First-principles data

Compound	Theory	Remark	Thermochemical threshold energy at 0 K [eV]
gas-phase DEA reaction PbCl2 + e⁻ → PbCl + Cl⁻	ωB97M-V//ωB97X-D3(BJ)	not checked against measurements	-0.22